Simulation summary

At the DFT (PBEsol) level, Co7CuNb3Ti (space group R3m) shows a mean atomic volume of 12.3 Å³ per atom.

According to DFT (PBEsol), B4Ta3 (space group Immm) has a DOS near E_F (about ±0.2 eV) of 0.261 states/eV per atom.

According to PET-OMat-S (machine-learned potential), CNb3Sn (space group Cmcm) (+3% biaxial strain in (100), no Poisson relaxation) has a strain energy of 32.06 meV/atom and a mean in-plane normal stress in the tension-positive convention of 9.348 GPa.

According to r2SCAN meta-GGA, α-H2O4U ((100) biaxial strain, ε = +3%) has a strain energy of 5.255 meV/atom and a mean in-plane normal stress in the tension-positive convention of 2.325 GPa.

According to HSE06 hybrid DFT, Cs2TaOBr5 (space group I4mm) (on the lattice of Cs2TaOCl5) has a theoretical minimum vertical band gap of 3.040 eV and a hole eff. mass (directional harmonic avg.) of 1.044 m0.

According to MACE-MPA-0 (machine-learned potential), Cu6TaTe8V (space group P-4m2) has a C44 of 21.68 GPa, a Voigt-Reuss-Hill Poisson ratio ν_VRH of 0.213, a longitudinal sound velocity v_l (polycrystalline) of 2.985 km/s, a transverse acoustic velocity v_T in polycrystalline form of 1.802 km/s and an elastic Debye temperature θ_D of 197.7 K.

At the HSE06 hybrid DFT level, SrPbGe2O6 (space group Fm-3m) (+1.5% uniaxial strain along [111]) shows a theoretical electronic band gap of 1.15 eV.

According to DFT (PBEsol), Br2O4Pb2SnTe (space group Amm2) (+2.4% biaxial strain in (100), no Poisson relaxation) has a theoretical minimum vertical band gap of 1.605 eV.